{"compound": "alpha-Al2O3", "space_group": "R-3c", "system": "Mg substitutional on Al adjacent to a Zn substitutional on Al, charge -1, spin 1/2, about C1 symmetry, nucleus: O with 3 Al at 1.83 to 1.96 Å and 1 Zn at 2.12 Å, 2.52 Å from the atom with the most spin", "method": "r²SCAN on HSE06 geometries", "remark": "HSE06, which gave the structure, may spread the hole too far", "oxygen-17 quadrupole coupling constant (QCC) [MHz]": 1.53, "N↑ − N↓ in the atom's Voronoi cell [electrons]": 0.085}